DFT results

Task: estimate the DFT (r2SCAN) result for AcFeO₆Cl (P312).
Answer: calculated density 5.902 g/cm^3, average nearest-neighbor distance 1.943 Å, lattice constant a 5.016 Å, unit-cell parameter c 5.350 Å and ⟨d_NN⟩ (Cl site, 6-fold coordination) 1.917 Å

Q: What does N12 give for Y₂MnCo₃ (R3̄m)?
A: The formation energy from the elements is -0.15 eV atom⁻¹.

Q: What does SevenNet-0 (machine-learned potential) give for Re₂SiGe (P2₁)?
A: The formation energy from the elements is -0.11 eV atom⁻¹.

Task: estimate the DFT (LDA) result for Cr2ZnN (P63/mmc).
Answer: volume 10.3 Å³ per atom

Q: What does GW (G0W0@PBEsol) give for C₁₄H₆Br₂O₂ (P1̄) (pressurized to 6 GPa)?
A: The computed smallest direct gap is 2.242 eV.

Q: What does DFT (PBEsol) give for Mn₄Pd₈MgZnBi₂ (C2/m)?
A: The calculated density is 10.34 g/cm^3, the average nearest-neighbor distance is 2.627 Å, the lattice constant a is 15.18 Å, the unit-cell edge length b is 4.398 Å, the unit-cell parameter c is 7.692 Å and the angle between the a and c axes of the conventional cell is 98.98 degrees.

Task: estimate the sX-LDA result for Sc₄SeSTe₄ (Pm).
Answer: computed smallest direct gap 1.247 eV

Task: estimate the DFT (PBEsol) result for Ag₃BiSe₄ (Amm2).
Answer: computed bandgap energy 0.00 eV

Q: What does MACE-MPA-0 (machine-learned potential) give for Zr4NO (I41md) (-2% uniaxial strain along [001])?
A: The E_strain is 4.361 meV/atom and the uniaxial stress (tension positive) is -4.263 GPa.

Task: estimate the hybrid DFT (HSE06) result for GeSi₈C (R3m).
Answer: density of electronic states g(E) within roughly 0.2 eV on either side of the Fermi level 0.021 states/eV per atom

Task: estimate the rev-vdW-DF2 result for NaCaTlGe (F-43m).
Answer: Voigt–Reuss–Hill shear modulus 22.29 GPa, Young's modulus (Voigt–Reuss–Hill average) 54.97 GPa, elastic stiffness c11 64.33 GPa, elastic stiffness c12 19.36 GPa, elastic stiffness c44 22.15 GPa and Poisson's ratio (Voigt–Reuss–Hill average) 0.233

Task: estimate the PET-OMat-S (machine-learned potential) result for RuAl₂ (Pnma).
Answer: formation energy from the elements -0.61 eV atom⁻¹

Q: What does HSE06+D3(BJ) give for C₁₀H₈Br₂Cl₂N₂Pd (P1̄) (pressurized to 1 GPa)?
A: The computed bandgap energy is 4.00 eV.

Task: estimate the r2SCAN+rVV10 result for Y₅Rh₂O₁₂ (C2/m) (pressurized to 16 GPa).
Answer: density of electronic states g(E) within roughly 0.4 eV on either side of the Fermi level 0.222 states/eV per atom, electron spin polarization in an energy window around E_F -81.97 % and largest on-site spin moment 0.753 μB

Task: estimate the hybrid DFT (HSE06) result for Cs2In3I2Br3 (C2/m).
Answer: computed smallest direct gap 2.873 eV and hole eff. mass (directional harmonic avg.) 0.903 m_e

Task: estimate the DFT (r2SCAN) result for GdZn₂SiGe (I4mm).
Answer: net spin moment 1.42 Bohr magnetons per atom

Task: estimate the hybrid DFT (HSE06) result for Pb₂FeSbO₆ (Fm3̄m) (remark: not the ground state).
Answer: computed bandgap energy 2.72 eV

Task: estimate the DFT (r2SCAN) result for Ir₃Ni₂ (I4/mmm).
Answer: density of electronic states g(E) within roughly 0.2 eV on either side of the Fermi level 1.173 states/eV per atom

Task: estimate the HSE06+BSE result for Kr (Fm-3m).
Answer: ground-state direct-exciton binding energy 2.014 eV, energy of the first bright exciton 6.635 eV and n at 589 nm including e–h interaction 1.478
In the lab, Kr (solid, Fm-3m) shows an exciton binding energy of 1.5 eV (Frenkel exciton ground state) and a refractive index of 1.346 (at 546.1 nm, solid at the triple point).

Task: estimate the r2SCAN+rVV10 result for PdPtSe2O6 (P-1).
Answer: longest center-to-vertex distance in the Pd coordination polyhedron 2.026 Å

Q: What does PET-OMAD-S (machine-learned potential) give for Y8Te3 (C2/m) (+2% biaxial strain in the (100) plane)?
A: The E_strain is 6.708 meV/atom and the mean biaxial stress (tension positive) is 1.802 GPa.

Q: What does TPSS give for WCu3 (Pmmn) (on the lattice of WNi3)?
A: The density of electronic states g(E) within roughly 0.4 eV on either side of the Fermi level is 0.738 states/eV per atom.

Q: What does SevenNet-l3i5 (machine-learned potential) give for CaPt₂Al (P4/mmm)?
A: The Voigt–Reuss–Hill shear modulus is 22.43 GPa, the Young's modulus (Voigt–Reuss–Hill average) is 63.36 GPa, the elastic stiffness c11 is 124.3 GPa, the elastic stiffness c12 is 120.1 GPa, the elastic stiffness c13 is 101.3 GPa and the elastic stiffness c33 is 203.0 GPa.

Task: estimate the DFT (r2SCAN) result for Ag4CuAuNb2Te8 (I-4m2).
Answer: computed smallest direct gap 1.325 eV

Q: What does DFT (PBEsol) give for HgIn₄As₄Se (R3m) ([0001]–[11̄00] shear strain: +2.25%)?
A: The E_strain is 0.911 meV/atom and the shear stress is 0.456 GPa.

Task: estimate the SOGGA result for C14 Nb₂Co₃Si.
Answer: formation energy from the elements -0.57 eV atom⁻¹

Task: estimate the DFT (r2SCAN) result for vanadium oxyphosphate (C2/c).
Answer: Voigt–Reuss–Hill shear modulus 69.11 GPa, Young's modulus (Voigt–Reuss–Hill average) 165.2 GPa, relative energy vs. the P4/nmm polymorph 41.08 meV/atom, Poisson's ratio (Voigt–Reuss–Hill average) 0.195 and v_L (polycrystal) 7.288 km/s

Task: estimate the DFT (r2SCAN) result for Ag₂CuInS₄ (C2).
Answer: density of electronic states g(E) within roughly 0.4 eV on either side of the Fermi level 0.635 states/eV per atom

Q: What does mBJ give for C10H12O8 (P-1) (at 4.5 GPa)?
A: The computed bandgap energy is 4.06 eV.

Q: What does DFT (PBEsol) give for FeZn6 (Fm-3m) (+1% biaxial strain in the (111) plane)?
A: The density of electronic states g(E) within roughly 0.2 eV on either side of the Fermi level is 0.303 states/eV per atom, the electron spin polarization in an energy window around E_F is 28.02 %, the spin-orbit-induced magnetic anisotropy energy (positive for an easy axis) is 0.001 meV/atom, the E_MCA/V (easy axis positive) is 0.012 MJ/m³, the local orbital moment on the most magnetic species is 0.033 μB and the E_strain is 1.674 meV/atom.

Q: What does hybrid DFT (HSE06) give for BaMgAl₃ (I4̄m2)?
A: The bulk modulus B is 48 GPa.

Task: estimate the DFT (LDA) result for CsKCa2Sb2 (P4mm).
Answer: computed smallest direct gap 1.392 eV